a free-standing (111) film of 5 cation layers cut from rhombohedral (R3) HfO2, indexed on a 5.1 × 5.1 × 5.1 Å cell, with 4 H2O taken up on each face per 44 Å² cell, faces named by its polarization as cut; r2SCAN+rVV10 (remark: not checked against measurements; the film left that phase as it relaxed, and what it became depends on the search); excess stress per surface in the direction of the 7.13 Å cell edge (positive values tensile) -2.12 N/m; half the slab's total excess 2D stress perpendicular to the 7.13 Å lattice vector (tensile positive) -1.24 N/m; per-face excess shear stress magnitude along the 7.13 Å cell vector 5.23 N/m